Computed values

DD-r²SCAN run on diamond-cubic Ge (Fd-3m), N on Ge's site next to interstitial O, in its lowest form at each charge finished: (0/-1) acceptor level above the valence band = 0.29 eV, d(ET − EV)/dp, 0/-1 level = -4 meV/GPa, pressure dependence of the (0/-1) level depth below EC, d(EC − ET)/dP = 53 meV/GPa
scalar-relativistic PBE0 run on isolated Be⁰–Cr⁰ atom pair, for the lowest-energy unrestricted determinant found (remark: unlike r2SCAN's) finished: net number of unpaired spins at a separation of 0.125 Å = 2, net number of unpaired spins at a separation of 0.15 Å = 2, net number of unpaired spins at a separation of 0.2 Å = 2, net number of unpaired spins at a separation of 0.25 Å = 2, net number of unpaired spins at a separation of 0.3 Å = 2, net number of unpaired spins at a separation of 0.4 Å = 2
ωB97X-D3(BJ) run on gaseous GaFI2⁻, doublet, anion of: fluorodiiodogallium finished: Hirshfeld charge q(Ga) = 0.12 e, Hirshfeld charge q(F) = -0.39 e, net charge on each I atom from Hirshfeld population analysis = -0.37 e, Ga Hirshfeld spin population = 0.62, F Hirshfeld spin population = 0.06, Hirshfeld spin population ρ_spin of each I = 0.16
rev-vdW-DF2 on r²SCAN+rVV10 geometries run on single Na atom on freestanding pristine monolayer WS2 in the 1H phase (remark: the same calculation in r2SCAN+rVV10 missed its lab check) finished: E_bind at the most favourable binding site, free-atom reference, positive when bound = 0.76 eV, energy of the transition state for crossing the sheet, with the free atom as zero = 8.03 eV
RPBE + defect scattering theory run on ZrAl (Cmcm), antisite Zr on the Al sublattice (remark: not checked against measurements) finished: Tr(Δρ0)/(3c) (c → 0) = 40.0 μΩ cm per at.%
r2SCAN meta-GGA run on InGaZnO4 (amorphous, quench rate = 270 K/ps), O atom (of a hydroxyl; neighbours Zn at 2.05 Å (which has 4 O), Ga at 2.06 Å (5 O), In at 2.59 Å (6 O); H at 0.976 Å; 0.98 Å from the defect) at interstitial H (charge +1; as a hydroxyl; nearest metals Ga at 2.4 Å, Zn at 2.5 Å, Zn at 2.6 Å, In at 2.9 Å and Zn at 2.9 Å) (remark: not checked against measurements; a learned potential made the glass; includes a lasting rearrangement of the glass; without the cell's charged background, about 0.2 eV higher per unit of positive charge; with the core hole its sign may differ) finished: ΔEB(O 1s, initial state) with respect to the pristine-film O average = 1.11 eV, initial-state O 1s core-level binding energy shift relative to the same atom in the defect-free structure = 0.95 eV
r2SCAN meta-GGA run on beta-silicon nitride, Hf-C pair (Hf_Si–C_Si), charge 0, C1 but nearly Cs symmetry, atom: the defect's C, with 3 N as neighbours finished: largest eigenvalue of the on-site force-constant matrix (all other atoms held fixed) = 54.9 eV/Å², middle eigenvalue of the on-site force-constant matrix with all other atoms held fixed = 43.9 eV/Å², on-site IFC (softest axis, other atoms fixed) = 17.3 eV/Å²
RPBE//rev-vdW-DF2 run on surface reaction MoOCl4* + Al* ⟶ MoOCl3* + AlCl* on the Mo(321) slab (remark: the path may rise further; only an estimate, as no saddle converged; further bonds break past the saddle) finished: activation barrier from reactants adsorbed at infinite separation = 0.28 eV
r²SCAN+rVV10 run on isolated ZrO2(111) slab of 8 cation planes built from the cubic P-43m phase, symmetry-restricted, without adsorbates (remark: not checked against measurements; keeps its phase only while its symmetry is held) finished: ECoN in cation layer 1 (numbered from the side with the higher vacuum level) = 6.5, ECoN in cation layer 2 (numbered from the side with the higher vacuum level) = 7.3, ECoN in cation layer 3 (numbered from the side with the higher vacuum level) = 7.3, ECoN in cation layer 4 (numbered from the side with the higher vacuum level) = 7.2, ECoN in cation layer 5 (numbered from the side with the higher vacuum level) = 7.2, ECoN in cation layer 6 (numbered from the side with the higher vacuum level) = 7.3
r²SCAN+rVV10 run on tetragonal (P42/nmc) HfO2 with Lu on 6.25% of the cation sites and Nb on 6.25% of the cation sites, stress-free, one quasi-random Hf28Lu2Nb2O64 cell (remark: this method missed its lab check) finished: energy relative to the polar o-phase (Pca2_1) = 59.5 meV per formula unit
a collision-limit estimate on ωB97M(2)//PBE0-D3(BJ) run on gas-phase reaction Zr(SiMe3)4 → Zr(SiMe3)3 + SiMe3 (remark: not checked against measurements) finished: maximum possible log10 k∞ at 200 °C, k∞ in s⁻¹ = -6.7, maximum possible log10 k∞ at 300 °C, k∞ in s⁻¹ = -2.0, maximum possible log10 k∞ at 400 °C, k∞ in s⁻¹ = 1.3
PBEsol on r²SCAN geometries run on H-terminated Si0.5Ge0.5(100)-(2×1) (one H per dimer atom) after addition of 3.3 HF per nm², recoil ejection of GeH2 from the surface, whole GeH2 group kicked along the outward surface normal, 2 Ge–Si bonds to the surface, group's Ge atom 3.16 Å below the topmost atom, 1.22 nm² cell, 0 K (remark: not checked against measurements) finished: energy to remove a neutral GeH2 fragment to infinity without any relaxation = 4.58 eV
HISS run on missing oxygen atom in amorphous Ga-Zn oxide with an Ga-to-Zn atomic ratio of 1:2 (remark: a learned potential made the glass; not checked against measurements) finished: SD of the (+2/0) CTL over sites = 0.28 eV, site-to-site standard deviation of the +2/0 thermodynamic transition level, allowing any energy-lowering hop in each charge state = 0.25 eV, standard deviation over sites of the +2/0 transition level, both charges at one site = 0.27 eV
rev-vdW-DF2 run on monolayer PtS2 on monolayer GaS in antiparallel AbbA CbA stacking, stacking listed bottom to top, anions in uppercase, layers strained to a common in-plane lattice constant (remark: not checked against measurements) finished: VBM relative to the vacuum level above = -6.209 eV, conduction-band minimum (CBM) measured from the upper-surface vacuum level = -4.806 eV
ωB97M-V//ωB97X-D3(BJ) run on electron-impact fragmentation of SiHF gas into the cation SiH⁺ and the atomic anion F⁻ (remark: not checked against measurements) finished: 0 K thermochemical threshold energy = 10.61 eV
transition-state theory on rev-vdW-DF2//r²SCAN+rVV10 run on Pt (111), bare, reaction MoCl5 → MoCl4* + Cl* at a full inhibitor layer of (dimethylamino)trimethylsilane (bound by SiMe3(NMe2) → SiC5H14N* + ½ H2; 1.8 per nm²), less one molecule per cell,, 1.67 nm² periodic slab, gas held at 10 Pa (remark: not checked against measurements; an unconfirmed saddle; its electronic state is in doubt; with estimated vibrations) finished: activation energy for reaction out of the adsorbed state from the Arrhenius equation at 400 °C = 0.25 eV, common logarithm of the forward reaction rate coefficient (per second, from the adsorbed state) at 400 °C = 11.3, log10(forward TOF / s⁻¹) at 400 °C, without the back reaction = 4.1